GdSc₂InO₆ in P3̄m1, #164 / r²SCAN / net moment 0.7 μB/atom
MgZnO₂(112̄0) surface in R3̄m, #166, 7.5 Å thin film / GGA-PBE / electron affinity 3.9 eV
tetragonal AISe(110) surface, 8.8 Å thin film / r²SCAN / mean distance to the nearest neighbour 2.565 Å / distance between the film's outermost nuclei 7.506 Å / shortest distance between two atoms 2.495 Å
Ba2BiTaO6 in Pm, neutral Ba vacancy, 30-atom cell, from the pure elements / revPBE (remark: doubtful: it includes the strain energy of another functional's geometry) / defect formation energy 5.7 eV
VWCrN₃ in P3m1, #156, C dopant on a N site (C_N) (next to 3 Cr and 3 W), C doping level: 16.7% / r²SCAN / density of states within about 0.4 eV of the Fermi level 0.515 states/eV per atom
HfZrO4 in I41/a, (110) surface, 7.1 Å film / GGA-PBEsol / surface energy 1.1 J/m2
ZrSi2-type hafnium disilicide / GGA-PBE / energy of formation -0.6 eV/atom
CrGaS₂Br₂ in Pmm2, #25, Hg dopant on a Ga site (Hg_Ga), Hg doping level: 25% / DFT-LDA / net spin moment of the cell 11 μB / largest spin moment on one atom 3.075 μB